DFT results

## CuAg2PSe4 in I-4, #82
LAK results
effective mass of electrons: 0.14 m0

## Pt2AlSi2 in C2/m, #12
DFT (PBEsol) results
longitudinal wave speed cL in a polycrystal: 4.872 km/s
aggregate shear-wave velocity VS: 2.319 km/s
Debye temperature (elastic): 308.5 K

## CSi4 in R-3m, #166
TASK results
theoretical band gap: 0.00 eV
experiment: Si0.8C0.2 (alloy, amorphous): band gap 2.0 eV (film, plasma-deposited from SiH4 and C2H4)

## Ag2Sr2SeTeF2 in P4mm, #99
DFT (PBEsol) results
atomic volume: 20.6 A^3/atom

## Ba2CdTeO6 in R-3
TASK results
remark: doubtful
hole effective mass (harmonic mean over directions): 1.590 m0

## Al4AuRhY2 in Amm2, #38
PET-OMAD-S (machine-learned potential) results
remark: without LO-TO splitting
top zone-centre optical mode: 367 cm⁻¹

## CuLaBaO4 in I4mm, #107
MACE-MPA-0 (machine-learned potential) results
bulk elastic modulus: 90 GPa

## InCuHf in P6_3/mmc, #194
DFT (PBEsol) results
atomic volume: 17.7 A^3/atom

## Li2TiO3 in Cmmm
r2SCAN meta-GGA results
ΔEf: -2.84 eV/atom
experiment: Li2TiO3 (A): formation enthalpy -1670.7 kJ/mol (298 K)

## Pd2Pt in P-3m1, #164
optB88-vdW results
average DOS within approximately ±0.2 eV of the Fermi level: 2.062 states/eV per atom
average Fermi velocity: 2.865 10⁵ m/s

## SrSb in P63/mmc
DFT (PBEsol) results
ΔEf: -0.95 eV/atom

## SiGe3O8 in P-4, #81, +1.2% isotropic strain within the (001) plane
HSE06 hybrid DFT results
theoretical minimum direct band gap: 6.188 eV
E_strain: 0.606 meV atom⁻¹
half-trace of the in-plane stress tensor (compression negative): 0.503 GPa

## AlTa4Ge in I422, #97
r²SCAN+SOC results
atomic volume: 16.8 A^3/atom

## Al4CoNiIr2 in Cmmm, #65
r2SCAN meta-GGA results
total EPC strength λ: 0.199
electronic mean free path ℓ at 300 K: 22.29 nm

## L12 Ni3Cr in Pm-3m, #221, ε_[001] = -1%, uniaxial
SevenNet-l3i5 (machine-learned potential) results
remark: without LO-TO splitting
top zone-centre optical mode: 287 cm⁻¹

## Ir9CdMg2 in Imm2, #44
DFT (PBEsol) results
bulk elastic modulus: 277 GPa